First-principles data

[r²SCAN+rVV10] monoclinic K3BP2 [#14]: net magnetic moment μ = 0.00 Bohr magnetons per atom
[DFT (r2SCAN)] fluorite-type CoSi2 [Fm-3m]: net magnetic moment μ = 0.00 Bohr magnetons per atom
[r²SCAN+rVV10] trigonal Al2GeS4 [#164]: net magnetic moment μ = 0.00 Bohr magnetons per atom
[DFT (r2SCAN)] trigonal Li2BaCdSb2 [#156]: net magnetic moment μ = 0.00 Bohr magnetons per atom